First-principles data

Task: estimate the r2SCAN+U result for Cu2Ta4O11 (C2/c) (temperature: 300).
Answer: mean lattice thermal conductivity with one isotope of each element at 300 K by the Boltzmann equation in r2SCAN+U 2.30 W/(m K), share of the heat-carrying phonons' scattering that is by four-phonon collisions at 300 K by the Boltzmann equation in r2SCAN+U 13.6 % and free path beyond which half of the heat is carried at 300 K by the Boltzmann equation in r2SCAN+U 5.2 nm

Task: estimate the r2SCAN+U result for CoCsGe2O6 (P-31m, No. 162) (temperature: 300).
Answer: mean lattice thermal conductivity with one isotope of each element at 300 K by the Boltzmann equation in r2SCAN+U 14.25 W/(m K), share of the heat-carrying phonons' scattering that is by four-phonon collisions at 300 K by the Boltzmann equation in r2SCAN+U 6.3 % and free path beyond which half of the heat is carried at 300 K by the Boltzmann equation in r2SCAN+U 30.8 nm

Q: What does r2SCAN+U give for Mg3NiO4 (Pm-3m, No. 221) (remark: without scattering by spins)?
A: The mean lattice thermal conductivity with one isotope of each element at 300 K by the Boltzmann equation in r2SCAN+U is 40.23 W/(m K).

Q: What does r2SCAN+U give for InNi4O14Tl3 (R-3m, No. 166) (temperature: 300)?
A: The mean lattice thermal conductivity with one isotope of each element at 300 K by the Boltzmann equation in r2SCAN+U is 4.69 W/(m K), the share of the heat-carrying phonons' scattering that is by four-phonon collisions at 300 K by the Boltzmann equation in r2SCAN+U is 18.5 % and the free path beyond which half of the heat is carried at 300 K by the Boltzmann equation in r2SCAN+U is 31.0 nm.

Q: What does r2SCAN+U give for Ni11O18 (C2/m, No. 12) (temperature: 300) (remark: without scattering by spins)?
A: The mean lattice thermal conductivity with one isotope of each element at 300 K by the Boltzmann equation in r2SCAN+U is 31.83 W/(m K).

Q: What does r2SCAN+U give for Mg15NiO16 (R-3m) (temperature: 300) (remark: without scattering by spins)?
A: The mean lattice thermal conductivity with one isotope of each element at 300 K by the Boltzmann equation in r2SCAN+U is 30.79 W/(m K).

Q: What does r2SCAN+U give for O3W (P63/m, No. 176) (temperature: 300)?
A: The mean lattice thermal conductivity with one isotope of each element at 300 K by the Boltzmann equation in r2SCAN+U is 6.16 W/(m K), the share of the heat-carrying phonons' scattering that is by four-phonon collisions at 300 K by the Boltzmann equation in r2SCAN+U is 13.8 % and the free path beyond which half of the heat is carried at 300 K by the Boltzmann equation in r2SCAN+U is 54.5 nm.

Q: What does r2SCAN+U give for O5SV (C2, No. 5) (temperature: 300) (remark: without scattering by spins)?
A: The mean lattice thermal conductivity with one isotope of each element at 300 K by the Boltzmann equation in r2SCAN+U is 6.35 W/(m K).

Q: What does r2SCAN+U give for BaCr2VO6 (Cmc21) (temperature: 300) (remark: without scattering by spins)?
A: The mean lattice thermal conductivity with one isotope of each element at 300 K by the Boltzmann equation in r2SCAN+U is 8.46 W/(m K).

Task: estimate the r2SCAN+U result for O2W (P212121, No. 19) (temperature: 300, grain: 50).
Answer: mean lattice thermal conductivity with one isotope of each element at 300 K by the Boltzmann equation in r2SCAN+U 20.80 W/(m K), share of the heat-carrying phonons' scattering that is by four-phonon collisions at 300 K by the Boltzmann equation in r2SCAN+U 1.2 % and free path beyond which half of the heat is carried at 300 K by the Boltzmann equation in r2SCAN+U 157.0 nm